Simulation summary

bare Mo(110), (dimethylamino)dimethyl(3,3,3-trifluoropropyl)silane adsorbed, 1.12 nm² cell, gas at 10 Pa by transition-state theory on rev-vdW-DF2//r2SCAN+rVV10 (remark: this method missed its lab check on desorption) -> base-10 logarithm of the equilibrium fractional coverage of the intact adsorbate at 250 °C, without reactions -4.3
RuAl(110) with 1.0 Cl per nm² on its terrace, etch step *AlCl2 + *Cl → AlCl3(g) (the Al is an adatom, and takes Cl from the terrace), lateral cell area of 1.00 nm² by transition-state theory on r2SCAN+rVV10 (remark: not checked against measurements; r2SCAN+rVV10's magnetism here may be an artefact; the products lie above the transition state) -> log10 of the barrier-crossing rate constant in s⁻¹ at 25 °C 9.1, log10 of the barrier-crossing rate constant in s⁻¹ at 250 °C 10.7, log10 of the barrier-crossing rate constant in s⁻¹ at 600 °C 11.5
4H-carborundum in P63mc, C-site I (IC), substitutional site 2b, coordination number 4 with Si ligands, mean bond length at the site 1.88 Å by r²SCAN (remark: the spin is unsure) -> unpaired electron count at charge +3 0.0, unpaired electron count at charge +2 1
Ba-doped, O-deficient tetragonal ZrO2 (P42/nmc) with Ba on 3.12% of cation sites and compensating vacancies on 1.56% of O sites, polar-phase (111) in-plane lattice, ε∥ = +1%, this phase in its lowest-energy epitaxial orientation, single quasirandom Zr31BaO63 supercell by r²SCAN (remark: not checked against measurements; the tetragonal cell is distorted, and is tetragonal only on average) -> smallest pseudocubic lattice constant 5.128 angstrom, intermediate pseudocubic lattice constant 5.151 angstrom, long-axis lattice parameter of the pseudocubic cell 5.236 angstrom
gas-phase dissociative ionization e⁻ + CH2SiMe3 → CH3Si(CH)(CH3)2⁺ (rearranged) + H + 2 e⁻, parent molecule: trimethylsilylmethyl radical by CCSD(T)//ωB97X-D3(BJ) (remark: not checked against measurements) -> 0 K thermochemical limit for the reaction 10.27 eV
SiMe2(NMe2)2 adsorbed on amorphous SiO2 with 4.1 OH per nm², adsorbed as the whole molecule, 0.69 per square nanometre by r2SCAN+rVV10 (remark: one small patch, and a learned potential made the glass; the surface is metastable, as it has a lower form) -> Bader charge on the adsorbate (net, positive for electron loss) 0.17 e, VL shift upon adsorption -0.83 eV
low-density amorphous structure of InGaZnO4 at 5.24 grams per cubic centimetre, Ga atom (bonded to 4 O; 3.42 Å from the defect) at an O vacancy holding two H (charge +2; as one H on metal and a hydroxyl; the missing O was bonded to 2 Ga and 2 Zn; nearest metals Ga at 1.8 Å, Ga at 1.9 Å, Zn at 2.6 Å, Zn at 3.4 Å and Zn at 3.6 Å) by LAK on r2SCAN geometries (remark: such values missed their lab check; a learned potential made the glass; includes a lasting rearrangement of the glass) -> ⁷¹Ga QCC (C_Q) -11.3 MHz
amorphous In-Ga-Zn oxide (In:Ga:Zn = 1:3:6), H atom (neighbours Ga at 1.70 Å (which has 3 O), Zn at 1.78 Å (3 O); nearest O at 2.63 and 2.76 Å) at an O vacancy holding one H (charge +1; as H on metal; the missing O was bonded to 1 In, 1 Ga and 2 Zn; nearest metals Ga at 1.9 Å, Zn at 2.0 Å, Zn at 2.4 Å, In at 2.8 Å and Zn at 3.6 Å) by HSE06 on r2SCAN geometries (remark: such values missed their lab check, which had only other elements; a learned potential made the glass) -> C_Q(²H) 0.051 MHz, asymmetry parameter of the nuclear quadrupole interaction 0.59
Ruddlesden-Popper Sr2SnO4, stress-free, space group P42/ncm, the ideal Ruddlesden-Popper cell's axes a ≤ b by LDA (remark: the same calculation in r2SCAN+rVV10 missed its lab check) -> soft-mode frequency ωs in the a direction 149 cm⁻¹, soft-mode frequency along the b axis 149 cm⁻¹, polar soft-mode frequency ωSM along c 186 cm⁻¹, soft-mode fraction of the ionic dielectric tensor component ε_ion,aa 0.25, soft-mode dielectric strength normalised to the sum over all polar phonons (E ∥ b) 0.25, relative weight of the soft mode in the phonon part of the permittivity (E ∥ c) 0.42
CsCl-type LaZn in Pm-3m, at the r2SCAN equilibrium geometry by PBEsol + Boltzmann transport with a constant relaxation time (remark: the same calculation in r2SCAN missed its lab check on Hall coefficients for a constant mean free path; the lattice has imaginary phonons at 295 K in one or more functionals) -> ordinary Hall coefficient for ωcτ ≪ 1 at 295 K (RH < 0 for electrons) -1.80 ×10⁻¹⁰ m³/C
gas-phase dissociation Y(EtCp)2 → Y(EtCp) + EtCp by r2SCAN-D4//ωB97X-D3(BJ) (remark: not checked against measurements; a ground state's spin is unsure) -> dissociation energy at 0 K 4.35 eV
YAl3N4 in Cm, Al-site Na (NaAl), ordered compound, not a random alloy, Wyckoff site 2a, 4 × N at d_avg = 1.95 Å, Δμi = 0 for every element i (relative to the pure element) by rev-vdW-DF2 with HSE06 band edges (remark: not converged with the cell's size; not checked against measurements) -> defect formation energy with EF halfway between the VBM and CBM 4.44 eV, energetically most favorable charge state, Fermi level halfway between VBM and CBM -2 e